Simulation summary

Compound & System & Method & Remark & Result \\
\hline
bilayer of GaSe-type Ga2SSe (S-Ga-Ga-Se from the bottom) on SnS2 in AbC BccB stacking & sites lettered from the bottom, anions in capitals, strained to a common lattice & HSE06-D3(BJ) on r2SCAN+rVV10 geometries & not checked against measurements; sensitive to the layer spacing, which this method didn't relax & energy relative to AbC AbbA stacking 3.12 meV per unit cell \\
bilayer of GaSe-type GaInS2 (S-Ga-In-S from the bottom) on SnS2 in AbC CaaC stacking & sites lettered from the bottom, anions in capitals, strained to a common lattice & optB86b-vdW & not checked against measurements & energy relative to AbC AbbA stacking 81.04 meV per unit cell; vdW gap d_vdW (atomic plane to atomic plane) 3.705 Å; potential step (top vacuum minus bottom vacuum) -352.2 mV \\
bilayer of GaSe-type Ga2SSe (S-Ga-Ga-Se from the bottom) on HfS2 midway between AbC AbbA and AbC BccB stacking & sites lettered from the bottom, anions in capitals, strained to a common lattice & optB86b-vdW & not checked against measurements; sensitive to the choice of valence shells & energy relative to AbC AbbA stacking 21.28 meV per unit cell; vdW gap d_vdW (atomic plane to atomic plane) 3.158 Å \\
bilayer of GaSe-type GaInSe2 (Se-In-Ga-Se from the bottom) on ZrSe2 in AbC CaaC stacking & sites lettered from the bottom, anions in capitals, strained to a common lattice & rev-vdW-DF2 & not checked against measurements; sensitive to the choice of valence shells & energy relative to AbC AbbA stacking 79.52 meV per unit cell; vdW gap d_vdW (atomic plane to atomic plane) 3.633 Å \\